First-principles data

PBE gives rocksalt barium selenide a formation energy of -2.06 eV per atom. In experiments on BaSe (Fm-3m), the formation enthalpy is -89 kcal/mol (298.15 K).
r2SCAN predicts that PdHfO3 in R-3 (under uniaxial strain of +3% in the [0001] direction) has a density of states within about 0.2 eV of the Fermi level of 1.032 states/eV per atom, an energy relative to the unstrained cell of 4.375 meV/atom and a uniaxial stress, positive in tension of 3.878 GPa.
PBEsol gives rutile SnO2 in P42/mnm (remark: doubtful) a mean electronic relative permittivity of 4.655 and a long-wavelength refractive index (mean over directions) of 2.158. When it is measured, the electronic permittivity is 4 (rutile, directional average) and the refractive index is 1.997 (tetragonal, 293 K).
SCAN predicts that CoPt2Fe in R-3m (remark: doubtful: it includes the strain energy of another functional's geometry) has a formation energy of -0.22 eV per atom.